| Crystal | Symmetry | System | Theory | Remark | Result |
|---|---|---|---|---|---|
| SnPbCSi | Pmm2, orthorhombic | superlattice with a 3 + 3 repeat | DFT-r2SCAN | - | mean interatomic distance between lead and its 4 nearest neighbouring atoms 2.495 angstrom |
| PdNiZn2 | Pmmm, orthorhombic | - | DFT-PBEsol | doubtful: it includes the strain energy of another functional's geometry | formation enthalpy -0.4 eV atom⁻¹ |